Ga2BN3 [Imm2], (100) surface plane, film thickness 5.9 Å by HSE12s => calculated VBM–CBM gap 3.26 eV
Y3ScC2Se2 [P3m1], (11-20) surface plane, film thickness 7.3 Å by DFT-PBEsol => ionisation energy 3.57 eV
cadmium lead tin sulfide Cd2Pb3Sn3S8 [Pmm2] by DFT-PBEsol => atomic volume 23.3 A^3/atom
ordered Ba2Zn0.5Hg0.5O3 [Cc] by vdW-DF2 (remark: doubtful: it includes the strain energy of another functional's geometry) => ΔH_f -2.28 eV/atom
ordered In0.4Ga0.6P0.6As0.4 [R3m] by MGGAC => calculated maximum gap around the Fermi energy 1.381 eV, calculated E_gap (HOMO-LUMO) 1.381 eV
hafnium tantalum aluminum carbide Hf4Ta2Al3C3 [C2/c], neutral Al vacancy (8-fold site), periodic cell with 24 atoms by hybrid DFT (HSE06) => DOS within ~0.4 eV of E_F 0.369 states/eV per atom
Mg-Hf-Au compound Mg3HfAu4 [P4/mmm], (110) surface plane, film thickness 11.4 Å by HISS (remark: doubtful: it includes the strain energy of another functional's geometry) => surface formation energy 1.12 J m-2
beryllium oxide BeO [P6_3/m], (0001) surface plane, film thickness 8.3 Å by hybrid DFT (HSE06) => ionisation energy 8.57 eV